First-principles data

At the r²SCAN molecular dynamics level, the recoil ejection of AlF from the surface of rearranged form of amorphous Al2O3 with F (kick along the outward normal to the group AlF as a whole, which has 3 Al-O bonds to the surface and whose Al lies 1.40 Å below the highest atom, 1.11 nm² cell at 0 K, one trajectory after a recoil of 18.28 eV) (remark: a learned potential made the glass) shows an AlF displacement along the outward normal at t = 6.18 fs of 0.53 angstrom, an AlF displacement along the outward normal at t = 12.52 fs of 1.04 angstrom, an AlF displacement along the outward normal at t = 19.33 fs of 1.52 angstrom, an AlF displacement along the outward normal at t = 28.59 fs of 2.06 angstrom, an AlF displacement along the outward normal at t = 38.4 fs of 2.55 angstrom and an AlF displacement along the outward normal at t = 49.38 fs of 3.03 angstrom.
According to ωB97X-D3(BJ), the first-order saddle point on the gas-phase protolysis pathway from WBr3I2 + HI to WBr2I3 + HBr (doublet path) has a length of the breaking W–Br bond of 2.66 angstrom, a MBO(W–Br) for the breaking bond of 0.65, a length of the breaking H–I bond of 1.83 angstrom, a MBO(H–I) for the breaking bond of 0.54, a W-I distance (forming bond) of 2.85 angstrom and a Mayer bond order (MBO) of the W–I bond being formed of 0.65.
At the optB88-vdW//rev-vdW-DF2 level, the dissociation of Ir(acac)(CO)* into Ir(CO)* and acac* on the Ir(100) surface (acac: acetylacetonate) (remark: this method puts whole depositions too far uphill) shows a reaction energy with each species adsorbed separately of -0.06 eV.
At the rev-vdW-DF2 level, solid Cu4(C3H9O3P)4(O2CCF3)4 (C3H9O3P has SMILES COP(OC)OC) (molecular crystal, space group P-1, 2 formula units per primitive cell, an ordered model of a disordered crystal) (remark: this method missed its lab check on differences between like compounds; melting and decomposition are ignored; this method overstates metal-organics' vapor pressures, on average over tenfold; this functional's sublimation energies depend on the pseudopotentials) shows a log10 vapour pressure (Pa) at 125 °C of 0.0.
At the optB88-vdW//rev-vdW-DF2 level, the reaction Al(N(CH3)2)3* → Al(N(CH3)2)2* + N(CH3)2* on Al-terminated θ-CuAl2(001) precovered with 21.9 Cu per nm² (1.83 nm² cell) (remark: the same calculation in rev-vdW-DF2 missed its lab check on clean surfaces' barriers; the surface itself rearranges; the layer has a lower arrangement that the search missed; the layer rearranges into a lower form than its reference; the layer is metastable) shows a transition-state energy relative to the adsorbed reactant of 0.77 eV.
At the optB86b-vdW on r²SCAN geometries level, Os on Ru's site in Ru2Al3 in I4/mmm (remark: not checked against measurements) shows a solution energy of Os relative to bulk Os and bulk Ru of 0.50 eV.
At the one-shot HSE06 on r²SCAN+rVV10 orbitals and geometries level, a free-standing (100) film of 6 cation layers cut from non-polar orthorhombic (Pbcn) Hf0.5Zr0.5O2 (indexed on a 4.9 × 5.7 × 5.2 Å cell, Hf and Zr in alternate planes, at -3% biaxial strain, bare) (remark: this method missed its lab check; it may have no barrier to the lower form; only metastable; the k-mesh can miss a band edge) shows an ionization energy (IE) from the bulk VBM to the higher of the two faces' vacuum levels of 8.80 eV and an ionization energy (IE) from the bulk VBM to the lower of the two faces' vacuum levels of 8.55 eV.
According to r2SCAN, a Zn atom (neighbours O at 1.90, 1.95 and 2.05 Å; nearest metal Zn at 2.85 Å; 2.08 Å from the defect) with the most spin in its sphere at an O vacancy holding one H (charge 0; as H on metal; the missing O was bonded to 1 Ga and 2 Zn; nearest metals Ga at 1.7 Å, Zn at 2.0 Å, Zn at 2.1 Å, Ga at 2.9 Å and Zn at 3.3 Å) in gallium zinc oxide (amorphous, 1 Ga per 1 Zn) (remark: not checked against measurements; a learned potential made the glass; it may ionize in a larger cell; the isotropic part lacks core polarization; this form is never the stable one in HSE06) has an A_iso(⁶⁷Zn) of 529 MHz, a ⁶⁷Zn hyperfine tensor eigenvalue closest to zero of 517 MHz, an intermediate-magnitude principal value of the ⁶⁷Zn hyperfine tensor of 519 MHz and a largest-magnitude principal value of the ⁶⁷Zn hyperfine tensor of 552 MHz.
According to r²SCAN on HSE06 geometries, an Y substitutional on Zr complexed with a missing O atom (Y_Zr–V_O) in ZrSiO4 (zirconium orthosilicate) in I41/amd (charge 0, spin 1/2, about Cs symmetry) (remark: this charge is never the stable one) has a sum of O atomic spin populations of 0.33 electrons, a sum of Si atomic spin populations of 0.55 electrons, a sum of Y atomic spin populations of 0.06 electrons and a sum of Zr atomic spin populations of 0.07 electrons.
At the PBE0-D3(BJ)//ωB97X-D3(BJ) level, an intermediate of the gas-phase reaction CoCp2 + Si(OH)3(Si(OH)3) → Co(Si(OH)3)Cp + Si(OH)3(cyclo[CHCHCHCHCH]) (doublet, whose only reacting bonds are the old Co-C and the new Co-Si; second reactant: a molecular model of an oxygen vacancy, which is an Si-Si bond; surface modeled: silica) (remark: not checked against measurements) shows a relative enthalpy at 298 K (vs. separated reactants) of 30.6 kJ/mol.
At the transition-state theory with Eckart tunneling on PBE0-D3(BJ)//ωB97X-D3(BJ) level, the gas-phase oxidative addition Mo(EtCp)2 + SiH4 → MoH(EtCp)2(SiH3) (remark: the same calculation in ωB97M-V missed its lab check on rates; spin-contaminated; needs a change of spin, so may be far slower; another path, which needs no crossing of spins, may set the rate; may be far slower at low pressure) shows a decadic logarithm of the infinite-pressure rate coefficient in cm³ s⁻¹ molecule⁻¹ for the singlet route at 100 °C of -19.0, a decadic logarithm of the infinite-pressure rate coefficient in cm³ s⁻¹ molecule⁻¹ for the singlet route at 200 °C of -17.8, a decadic logarithm of the infinite-pressure rate coefficient in cm³ s⁻¹ molecule⁻¹ for the singlet route at 300 °C of -17.0 and a decadic logarithm of the infinite-pressure rate coefficient in cm³ s⁻¹ molecule⁻¹ for the singlet route at 400 °C of -16.4.
At the DD-PBE0 on HSE06 geometries level, Be on Si's site next to Sc on Si's site in 4H-SiC in P63mc (4H polytype, charge -2, spin 1/2, on the hexagonal site of Si and the quasi-cubic site of Si, about Cs symmetry, nucleus: Sc with 5 C at 2.10 to 2.79 Å, part of the defect, 2.11 Å from the atom with the most spin) shows a local spin population from Voronoi analysis of 0.104 electrons.
According to r²SCAN+rVV10, the etch step (*O)SiF(CH3)2 + HCl(g) → *OH + SiClF(CH3)2(g) (HCl breaking the last Si-O back bond) on α-cristobalite SiO2(101) surface with 4.9 single silanols/nm² (1.63 nm² cell) (remark: so low a frequency is only rough) has a transition-state imaginary frequency ν‡ (lower limit) of 44 1/cm.
According to r2SCAN, vacancy-assisted Sn migration in WC (tungsten carbide) in P-6m2 (on C's site, paired with a vacancy of C) (remark: this method missed its lab check; an upper bound) has an extrinsic diffusion activation energy (fixed vacancy concentration) of 3.61 eV.
At the PBE0-D3(BJ) on r²SCAN+rVV10 geometries level, the reaction Te-O + HF → Te-F + H-O of one molecule with one Te-O bond in TeO2 (amorphous) (at one 1.84 Å bond picked for a low transition state and for a low product, with the attacked Te bonded to 3 O, and the leaving O to 1 Te) (remark: the same calculation in r2SCAN+rVV10 missed its lab check on reaction energies; a learned potential made the glass; the molecule splits at another bond first; the attacked bond doesn't fully break) shows a reaction energy relative to the gas-phase molecule and the pristine glass (negative = exothermic) of -1.10 eV.
At the HSE06 level, Ti on Hf's site next to Zr on Hf's site in monoclinic HfO2 in P21/c (charge -1, spin 1/2, about C1 symmetry, nucleus: O with 2 Hf at 2.03 to 2.04 Å and 1 Ti at 2.06 Å, 2.06 Å from the atom with the most spin) shows a principal component of A(¹⁷O) with the smallest absolute value of 0.81 MHz, an intermediate-magnitude principal value of the ¹⁷O hyperfine tensor of 3.61 MHz, a largest-magnitude principal value of the ¹⁷O hyperfine tensor of 4.16 MHz and a core-polarization contribution to the ¹⁷O isotropic hyperfine coupling constant of -1.05 MHz.
According to PBE0-D3(BJ)//ωB97X-D3(BJ), the product complex of the gas-phase protolysis Mo((CH3)3CN)2(N(CH3)2)2 + H2O2 → Mo((CH3)3CN)2(N(CH3)2)(OOH) + HN(CH3)2 (singlet) (remark: not checked against measurements) has a relative enthalpy at 298 K (vs. separated reactants) of -89.2 kJ/mol.
According to rev-vdW-DF2//r²SCAN+rVV10, the reaction C2H5* + H* → C2H6(g) (recombinative desorption) at an adatom and the nearest rest atom (N-C2H5 and Al-H) on 2×2-reconstructed AlN(0001) with N adatoms and H termination outside the reaction site (1.00 nm² cell) (remark: not checked against measurements) has a reaction energy with products at infinite separation of 1.84 eV, a reaction energy to the adsorbed products, before desorption of 1.47 eV and a desorption energy of the gas-phase product of 0.38 eV.
According to PBEsol on HSE06 geometries, Al on Si's site next to interstitial H in HfSiO4 in I41/amd (charge -1, spin 1/2, about C1 symmetry, nucleus: O with 1 Si at 1.64 Å and 2 Hf at 2.15 to 2.19 Å, 2.1 Å from the atom with the most spin) (remark: this charge is never the stable one) has an a_iso(¹⁷O) of -35.3 MHz, an electron–nuclear dipolar coupling constant T for ¹⁷O (A∥ = A_iso + 2T) of -8.93 MHz, a ¹⁷O NQCC of -2.55 MHz and a local spin population from Voronoi analysis of 0.054 electrons.
According to PBEsol on HSE06 geometries, a substitutional Zn atom complexed with a Cr interstitial defect (Zn_Si–Cr_i) in diamond cubic silicon in Fd-3m (charge -1, spin 5/2, about C3v symmetry, nucleus: Cr with 1 Zn at 2.48 Å and 9 Si at 2.51 to 2.78 Å, part of the defect and with the most spin) (remark: not checked against measurements) has a chromium-53 nuclear quadrupole coupling constant (NQCC) of 4.39 MHz.
At the RPBE//rev-vdW-DF2 level, Mo(N(CH3)2)4 adsorbed on Mo(321) precovered with 3.0 N(CH3)2 per nm² (1.67 nm² cell) (remark: the same calculation in rev-vdW-DF2 missed its lab check on clean surfaces; an adsorbed state may be short-lived) shows a ΔΔE_ads vs. clean surface (positive = weaker binding) of 3.88 eV.
According to r²SCAN+rVV10, a C atom (bonded to H, 2 C and Co; one of 4 alike) of intact adsorbed CoCp2 on clean (110) surface of RuAl (coverage 1.00 per nm²) (remark: partly dissociated, with a bond stretched by over 18%; may be in another magnetic state; at best metastable, as a reacted form is lower) has a C-H bond distance of 1.08 angstrom, a shortest C-C bond distance of 1.42 angstrom, a longest C–C bond length of 1.46 angstrom, a C-Co bond distance of 2.15 angstrom and a vertical offset Δz from the highest non-H atom of the pre-adsorption surface of 3.2 angstrom.
According to PBEsol, the band of the symmetric N-C stretch of CH3 bonded to N (mixed with the rock of CH3 bonded to N; the higher in wavenumber of 2 such; 2 modes per cell) at the reacting site after the step N-H* + Hf(NMe2)4 → N-Hf(NMe2)3* + HNMe2 on amorphous Si3N4 with 4.3 NH2 and 4.3 NH per nm² (1.2 nm² cell) (remark: not checked against measurements; one small patch, and a learned potential made the glass; the product may have lower forms; rough, from few k-points) has an in-plane IR intensity per cell (x + y) of 190 km/mol.
At the optB88-vdW//rev-vdW-DF2 level, the reaction 1/8 [Al(N(CH3)2)3]2(g) + Cu(P(CH3)3)Cp(g) + 1/4 H2(g) → Cu(s) + 1/4 Al(N(CH3)2)2Cp(g) + 3/4 CpH(g) + P(CH3)3(g) + 1/4 CH3NCH2(g) (remark: this method missed its lab check, putting depositions too far uphill) shows a ΔE_rxn (electronic) of 0.21 eV, a ΔG_rxn (200 °C, each gas at 1 bar) of -0.46 eV, a ΔG_rxn (300 °C, each gas at 1 bar) of -0.58 eV and a ΔG_rxn (400 °C, each gas at 1 bar) of -0.71 eV.
According to HSE06 on r²SCAN geometries, an O atom (bonded to 1 Ga and 2 Zn; 2.79 Å from the defect) at interstitial H (charge -1; as a hydroxyl; nearest metals Zn at 2.3 Å, Ga at 2.5 Å, Ga at 3.1 Å, Zn at 3.4 Å and Ga at 3.4 Å) in gallium zinc oxide (amorphous, 2 Ga per 1 Zn) (remark: such values missed their lab check; a learned potential made the glass; metals trap two of the electrons) has a NQCC C_Q for ¹⁷O of 6.15 MHz.
At the r²SCAN+rVV10 level, the etch step (*P)2(*PBr)InBr → the surface without it + InBr(g) (InBr leaving; once the site has reacted with 1 Br2) on clean (110) surface of InP (1.47 nm² cell) (remark: not checked against measurements) shows a ΔE_rxn (to separated products) of 2.83 eV.
At the HSE06 level, Ca on Ga's site next to F on O's site in beta-Ga2O3 in C2/m (in its lowest form at each charge) (remark: the supercell may bias an open shell's anisotropy; it may have changed its form; not checked against measurements) shows a thermodynamic transition level ε(+1/0) relative to the valence band maximum under -2% biaxial strain in the (001) plane of 0.465 eV.
According to PBEsol on r²SCAN geometries, a Rh interstitial defect (Rh_i) in NbN (niobium mononitride) in P-6m2 (remark: not checked against measurements) has a solution energy of Rh relative to bulk Rh of 10.08 eV.
According to LC-ωPBE-D3(BJ)/SMD//B3LYP-D4, the aqueous cleavage of the Ge-O bond of Ge(GeH3)3-OH (a cluster model of germanium) by HF2⁻ (3 further explicit waters, etchant at 1 mol/L, associative path) (remark: this method missed its lab check) has a ΔG‡ at 25 °C (maximum rise in G from the reactants or any prior minimum) of 44.1 kJ/mol and a decadic logarithm of the Eyring–Polanyi rate per bond in s⁻¹ at 25 °C with etchant at 1 mol dm⁻³ of 5.1.
At the rev-vdW-DF2 level, AlBrI2 on aluminum-terminated D0₂₃-structured ZrAl3(110) (remark: this method missed its lab check on binding energies; some starts fell apart, so it may be short-lived) shows a harmonic Gibbs free energy of adsorption at 10 Pa and 200 °C of -1.21 eV, a harmonic Gibbs free energy of adsorption at 10 Pa and 300 °C of -0.94 eV and a harmonic Gibbs free energy of adsorption at 10 Pa and 400 °C of -0.67 eV.
According to RPBE on rescaled r²SCAN geometries, a freestanding 0.69-nm-thick (100)-oriented thin film of NbAs (niobium arsenide) in I41md (4 atomic layers, with 2.4 N atoms/nm² adsorbed in an ordered layer on the top face, 300 K, current along [010]) (remark: not checked against measurements; functionals differ widely on its moments) has a ballistic electrical conductance per unit width with a rigid -0.2 eV shift of the Fermi level of 2.83 G₀/nm, a ballistic electrical conductance per unit width with a rigid -0.1 eV shift of the Fermi level of 2.91 G₀/nm, a ballistic electrical conductance per unit width with a rigid +0.1 eV shift of the Fermi level of 1.67 G₀/nm and a ballistic electrical conductance per unit width with a rigid +0.2 eV shift of the Fermi level of 1.59 G₀/nm.
At the DD-r²SCAN + one-dimensional multiphonon theory with HSE06 coupling level, a Pt substitutional on Ga (Pt_Ga) in zinc-blende gallium(III) phosphide (net spin 1 μB at charge -2 and 0 μB at charge -3) (remark: such values missed their lab check badly, and real capture can be far faster) shows a direct NMP electron capture cross section, 300 K, charge state -2 of 2.7e-18 cm².